Simulation summary

[DFT-PBEsol] orthorhombic Zn2Hg3Te5(100) [Imm2], 8.9-Å-thick slab: surface energy per unit area = 0.2 J/m^2
[DFT-r2SCAN] tetragonal Sc4CS3(100) [I4/mmm], 10.1-Å-thick slab: density of states within about 0.2 eV of the Fermi energy = 0.336 states/eV per atom
[DFT-r2SCAN] Al3PtCo2, (110) slab, thickness ≈ 8 Å, indices referred to the ordered cell: net magnetic moment μ = 0.3 μB/atom
[DFT-HSE06] rhombohedral Mg2SeTe(11-20) [R-3m], 12.1-Å-thick slab: surface energy per unit area = 0.5 J/m^2
[vdW-DF2] hexagonal Sn2NiY6 [P-62m], Ge replacing Sn (Ge_{Sn}), site fraction 1/6 (remark: doubtful: it includes the strain energy of another functional's geometry): ΔE_sub = -0.2 eV
[DFT (LDA)] monoclinic Al3LaO6(001) [C2/c], 10.9-Å-thick slab: CBM depth below vacuum = 2.7 eV
[PBEsol+D3(BJ)] Mg2Cd2HgS5 [Cm] (remark: doubtful: it includes the strain energy of another functional's geometry): formation energy from the elements = -0.9 eV per atom
[DFT-HSE06] tetragonal Mo3Si4 [I4/mmm], neutral Si vacancy (V_{Si}) (10-fold site), 35-atom supercell, Mo-rich conditions (remark: doubtful: it includes the strain energy of another functional's geometry): E_f = 2.2 eV
[PBEsol+DMFT] orthorhombic FeCrW2Mn12 [Imm2]: largest screened d-shell local moment in the paramagnetic phase = 1.768 μB, instantaneous d-shell moment (maximum over sites) = 2.555 μB
[DFT-PBEsol] MoCo2Ni [I4/mmm], neutral Mo vacancy, 32-atom cell, from the pure elements (remark: doubtful: the cells may differ in a second way, such as a distortion that only some of them made, so their differences needn't come from the stated change): E_f = 3.2 eV
[DFT-r2SCAN] triclinic BiSnIn3 [P-1], Pb replacing Sn (Pb_{Sn}), site fraction 1/6: ΔE_sub = -0.2 eV
[rMS-RPBEl] rhombohedral PtY2Te(11-20) [R-3m], 8.2-Å-thick slab (remark: doubtful: it includes the strain energy of another functional's geometry): surface energy per unit area = 0.8 J/m^2